SiO2 on 4H-SiC(11-20), Si atom (bonded to 3 C at 1.89 to 1.94 Å and 1 Si at 2.43 Å; 1.5 Å from the defect's centre; 0.7 Å into the 4H-SiC from the interface) at an O vacancy (charge 0; 0.6 Å into the amorphous SiO2 from the interface) in a stack
functional: r²SCAN ΔSCF on HSE06 geometries
remark: atoms' shifts narrowly missed their lab check; one small model of the interface; the frozen core made Si's shifts 12% too large in test molecules
Si 2p BE shift vs. the same atom without the defect: -0.67 eV

reaction AlH2(EtCp)* → AlH2* + (EtCp)* on Al-terminated NiAl(100)
functional: harmonic transition-state theory on r²SCAN+rVV10//rev-vdW-DF2
remark: the same calculation in rev-vdW-DF2 missed its lab check on barriers; an adsorbate's ring lies on the surface, and has nearly left its metal; the barrier may be far too high, as the top wasn't joined to the reactant; no saddle, as the path falls straight to the products
log10 k$_f$(200 °C) in s⁻¹: 10.4
log10 k$_f$(300 °C) in s⁻¹: 11.1
log10 k$_f$(400 °C) in s⁻¹: 11.5

gaseous Ni(SiHCl2)(dmap), dmap: 1-dimethylamino-2-propoxide
functional: PW6B95-D3(BJ)//ωB97X-D3(BJ)
remark: a ground state's spin is unsure
ΔE(triplet → singlet): 7.5 kJ/mol

C_Si near the 4H-SiC(0001)/Al$_2$O$_3$ interface, in 4H-SiC, 3.4 Å from interface 1 on the Si face (0001) facing Al$_2$O$_3$, bonded to 4 C
functional: hybrid DFT (HSE06)
remark: one site in one model; one charge is only metastable; this method missed its lab check; includes rebonding
ΔQ (0/-2): 5.4 amu^½ Å

RuSi (Pm-3m), Fe migration by the vacancy mechanism, on Si's site, paired with a vacancy of Si
functional: RPBE on r²SCAN geometries
remark: not checked against measurements; activation energies built on it missed their lab check
barrier to long-range 3D migration: 2.81 eV
E$_{saddle}$,max (solute hops) − E$_{min}$ (solute–vacancy pair): 2.81 eV

Ru (P6$_3$/mmc, no. 194), atomic B adsorbate on the (0001)-oriented surface, unreconstructed, with the A step (close-packed, with a square microfacet), on the vicinal (01-19) surface with terraces 10.5 Å wide on average, between A and B steps in turn, one B per 8.1 Å of step, with B in the terrace's middle, in an hcp hollow, bonded to 3 Ru of the terrace
functional: DFT-PBEsol
remark: converged only to about 0.04 eV
work function minus that of the bare surface: 0.06 eV

the aqueous equilibrium [Sn(C2O4)(H2O)2] ⇌ [Sn(C2O4)(OH)(H2O)]⁻ + H⁺, ligand, in any protonation state: oxalate
functional: r²SCAN-D4/SMD//B3LYP-D4 with 12 explicit outer waters
remark: the same calculation in ωB97M-V/SMD missed its lab check; the method's mean absolute error on like measurements is 2.6 log units
acid dissociation exponent at 25 °C: 0.7

the transition state of the gas-phase protolysis SiF4 + HBr → SiBrF3 + HF, singlet path
functional: ωB97X-D3(BJ)
modulus of the imaginary frequency ω‡: 577 cm^-1
Hirshfeld fragment charge (first reactant): -0.08 e

heavily silicon-doped BP (F-43m, 2.7×10²¹ dopant atoms/cm³ on 6.25% of the boron sites), periodically repeated neutral impurity with -43m point symmetry, at the pure host's r2SCAN lattice constants
functional: DFT (r2SCAN)
remark: not checked against measurements
mean Si nearest-neighbour bond length: 2.162 Å
distance of Si from the ideal lattice position: 0.00 Å
avg. NN bond length of the replaced host atom (undoped): 1.964 Å

amorphous indium gallium oxide with an atomic In:Ga ratio of 3:1, O atom (bonded to 4 In at 2.10 to 2.38 Å), quenched sample no. 5, free of defects
functional: HSE06 on r²SCAN geometries
remark: such values missed their lab check; a learned potential made the glass
NQCC C_Q for ¹⁷O: -3.21 MHz

amorphous In-Ga oxide (In:Ga = 2:1), O atom (bonded to 3 In; 2.76 Å from the defect) (the higher in coupling of 2 such) at an O vacancy holding one H (charge +1; as H on metal; the missing O was bonded to 2 In and 1 Ga; nearest metals Ga at 1.9 Å, In at 2.1 Å, In at 2.2 Å, In at 3.4 Å and In at 3.6 Å)
functional: DFT (r2SCAN)
remark: such values missed their lab check; a learned potential made the glass
NQCC C_Q for ¹⁷O: 3.73 MHz
asymmetry parameter η of the electric field gradient tensor: 0.88

hydroxylated α-Al$_2$O$_3$(0001) slab bearing 15.3 bridging OH per square nanometer of surface, band of the Al-O stretch of OH bonded to two Al and Hf (mixed with the C-C stretch of CH3 bonded to C; one mode per cell) at the reacting site after the step O-H* + Hf(MeCp)2Me(OMe) → O-Hf(MeCp)2(OMe)* + CH4, computational cell 1.4 nm² in area
functional: DFT-PBEsol
remark: not checked against measurements; the product may have lower forms; rough, from few k-points
I$_{IR}$ per cell (in-plane, x + y): 52 km/mol